Calculated properties

We ran PBE on the (0001) facet of hexagonal tantalum disilicide (13.2 Å film) and found that its N(E) within ~0.2 eV of EF is 0.656 states/eV per atom.
We ran GFN1-xTB (tight binding) on AlB3N2P2 in Imm2, No. 44 and found that its cell volume per atom is 13 Å^3/atom.
We ran PBE on V_In^0 (site 1 of 2) in ordered In0.5Ga0.25Al0.25N in P3m1, No. 156 (32-atom cell, from the pure elements) and found that its E_f is 5.6 eV.
When the (001) facet of paratellurite (tellurium(IV) oxide) (11.2 Å film) is calculated with PBEsol, the γ_surf is 0.2 J/m2.
We ran PBE on the (111) surface of fluorite-type CoSi2 in Fm-3m (9.2 Å film) and found that its work function is 5.1 eV. Measurements on CoSi2 (Fm-3m) find a work function of 4.4 eV (approximate mid-value of reported values).
We ran MACE-MPA-0 (machine-learned potential) on In2GaPAs2 in Imm2 (remark: without LO-TO splitting) and found that its ω_max(Γ) is 309 1/cm.
We ran PBE on the (001) surface of SnGeO4 in P21/c (7.7 Å film) and found that its γ_surf is 1.2 J/m2.
When the (010) facet of CHf2NTi2 in Cmmm, No. 65 (15.3 Å film) is calculated with PBE, the N(E) within ~0.2 eV of EF is 0.718 states/eV per atom.
We ran PBE+D3(BJ) on the (100) facet of AgLi2Sb in Cmcm, No. 63 (4.0 Å film) (remark: doubtful: it includes the strain energy of another functional's geometry) and found that its γ_surf is 0.7 J/m2.
When antifluorite dimagnesium germanide in Fm-3m, No. 225 is calculated with r²SCAN, the unit-cell edge length a is 6.354 Å. As measured, it has a = 6.39 Å.
When Mo_Mn in L10-ordered GaMn (under +1.5% of biaxial strain in the (001) plane, 25% Mo) is calculated with r²SCAN, the N(E) within ~0.4 eV of EF is 0.438 states/eV per atom, the spin polarization near the Fermi level is -29.89 %, the total spin magnetic moment of the cell is 10.07 μ_B and the highest spin magnetic moment among all atomic sites is 3.461 μ_B.
We ran MACE-MPA-0 (machine-learned potential) on the (001) facet of CuNi3Sn2 in Immm, No. 71 (12.8 Å film) and found that its γ_surf is 0.8 J/m2.